Mo(110) (clean surface), reaction MoO2Cl2 → MoO2Cl* + Cl* at a full inhibitor layer of methanesulfonic acid (bound by MeSO3H → CH3SO3* + ½ H2; 5.9 per nm²), 1.54 nm² supercell
functional: r²SCAN+rVV10
remark: not checked against measurements; includes a rearrangement of the surface; the inhibitors move aside, over an unknown barrier
adsorbed-product state energy with respect to the isolated reactants: 0.17 eV

Si-O acid hydrolysis step in wet etching of Hf silicate with aqueous H3O⁺ (cluster model Si(OH)3-OHf(OH)3), microsolvated by 3 extra waters, 1 mol/L etchant, associative route
functional: PBE0-D3(BJ)/SMD//B3LYP-D4
remark: this method missed its lab check; includes the metal's uptake of water; the metal may hold too few waters; forms with a further bridge, which can be much lower, were left out
relative Gibbs energy of the post-reaction complex (25 °C, separated reactants as zero): -27.6 kJ/mol

pristine TiN(100), dicarbonyl(methylcyclopentadienyl)(nitrosyl)molybdenum adsorbed on a full inhibitor layer of acetylacetone (enol) (bound by Hacac → C5H7O2* + ½ H2; 3.4 per nm²), 1.78 nm² supercell
functional: transition-state theory on r²SCAN+rVV10
remark: not checked against measurements; its electronic state is in doubt; with estimated vibrations
log10 of the rate coefficient for molecular desorption in s⁻¹ at 150 °C: 12.7

AlH2I_ads → AlH2_ads + I_ads on aluminum-terminated Al3Ta(110)
functional: r²SCAN+rVV10//rev-vdW-DF2
remark: this method puts whole depositions too far uphill
ΔrE for separately adsorbed species: 0.53 eV